First-principles data

AM05 predicts that an atomically thin sheet of BiScSeTe2 (uniaxial Δa/a0 = +1.2%, with a the shortest lattice vector) has an electron affinity of 4.7 eV.
LDA gives a sheet of PbTe an electron affinity of 3.5 eV.
PBE gives an atomically thin sheet of manganese phosphorus trisulfide (in-plane strain: -0.75%, biaxial) an electron affinity of 5.2 eV.
PBEsol predicts that an atomically thin sheet of ZrSSe has an electron affinity of 5.3 eV.
PBEsol gives an atomically thin sheet of lead(II) oxide an electron affinity of 2.0 eV.
HSE06@PBE predicts that an atomically thin sheet of Ge2NCl (in-plane strain: +2%, biaxial) has an electron affinity of 3.7 eV.
PBE predicts that a sheet of MoSSe (remark: doubtful) has an electron affinity of 3.5 eV.
LDA predicts that a sheet of MoSe2 (-2% biaxial strain in its plane) has an electron affinity of 4.0 eV.
HSE06@PBE gives a sheet of SnSSe (+2.4% uniaxial strain along a shortest lattice vector) (remark: doubtful) an electron affinity of 5.4 eV.
r2SCAN predicts that an atomically thin sheet of molybdenum disulfide (in-plane strain: +2.4%, biaxial) has an electron affinity of 4.8 eV.
RPBE predicts that an atomically thin sheet of ordered Sn0.5Ge0.5S (lattice fixed to that of SnGeSe2) (remark: doubtful) has an electron affinity of 3.5 eV.
revTPSS predicts that an atomically thin sheet of ordered Sn0.5Ge0.5Se (in-plane strain: +1%, biaxial) (remark: doubtful) has an electron affinity of 3.6 eV.
LAK predicts that an atomically thin sheet of As6SSe4Te4 (lattice fixed to that of Sb6SSe4Te4) (remark: doubtful: a control may not isolate what it is meant to, or may not be quite as described) has an electron affinity of 4.4 eV.
LAK predicts that an atomically thin sheet of ordered Sn0.5Ge0.5Se2 has an electron affinity of 5.3 eV.
r2SCAN gives an atomically thin sheet of platinum diselenide (uniaxially strained in-plane by -0.5%, normal to a shortest lattice vector) an electron affinity of 4.4 eV.
PBEsol predicts that an atomically thin sheet of WSeTe (remark: doubtful) has an electron affinity of 3.2 eV.
r2SCAN+rVV10 predicts that a sheet of Mg2SnBr6 has an electron affinity of 3.2 eV.
PBEsol predicts that an atomically thin sheet of BiNbS2Se2 (in-plane strain: +1.5%, biaxial) (remark: doubtful) has an electron affinity of 5.2 eV.
r2SCAN gives an atomically thin sheet of HfSSe an electron affinity of 5.0 eV.
HSE06@PBE predicts that an atomically thin sheet of SnPt2S6 has an electron affinity of 4.2 eV.
PBEsol gives an atomically thin sheet of gallium selenide an electron affinity of 3.7 eV.
rSCAN gives a sheet of MgPbO2 (-3% biaxial strain in its plane) (remark: doubtful) an electron affinity of 1.1 eV.
HSE06 predicts that an atomically thin sheet of ordered Bi2S1.5Te1.5 (in-plane strain: +2.4%, biaxial) has an electron affinity of 5.1 eV.
PBE gives an atomically thin sheet of tin diselenide an electron affinity of 5.3 eV.